Calculated properties

We ran RPBE ΔSCF on r2SCAN+rVV10 geometries on a C atom (bonded to 3 H and C) of intact adsorbed acetic acid on clean Cu(100) (adsorbate coverage of 0.99 per nm²) (remark: not checked against measurements; the hole is probably overscreened in this small cell; a charge-transfer final state, so the main line may lie higher) and found that its core-level C 1s binding-energy shift (relative to C bonded to 3 H and C in gaseous AcOH, after adding the adsorbate-free surface's work function) is -0.85 eV.